First-principles data

At the MACE-MPA-0 (machine-learned potential) level, Hf3TiO8 in #21 shows a mixing energy relative to TiO2 and HfO2 in the I41/amd structure of 8.649 meV/atom.